{"formula": "CH₃C(C)(CH₂)NH₂/Co(0001)", "xc": "r2SCAN+rVV10//rev-vdW-DF2", "remark": "the same calculation in rev-vdW-DF2 missed its lab check", "ΔEf (vs. CH₄(g), NH₃(g), H₂(g)) [eV]": 4.30}
{"formula": "adsorbed CHCCHCHC on ε-TaN(101̄1) (N termination)", "xc": "rev-vdW-DF2", "remark": "this method missed its lab check", "formation energy referenced to gas-phase CH₄ and H₂ [eV]": 4.80}
{"formula": "TiNCl2 adsorbed on N/Ti-terminated TiN(100)", "xc": "optB88-vdW//rev-vdW-DF2", "remark": "the same calculation in rev-vdW-DF2 missed its lab check", "ΔE_form (ref. Ti(s), HCl(g), NH₃(g), H₂(g)) [eV]": -4.99}
{"formula": "O₂ as a molecular interstitial in an amorphous Ga₂O₃ matrix", "case": "EF = E_CBM, with respect to O₂(g), site bordering a void, geometry at charge 0: spin-triplet O₂, both O atoms without metal bonds", "xc": "HISS", "remark": "a learned potential made the glass; not checked against measurements, and a related check on crystals missed; without dispersion; one site in one model", "ΔEf (charge 0) [eV]": 0.42, "ΔEf (charge -1) [eV]": -1.07, "ΔEf (charge -2) [eV]": -2.65}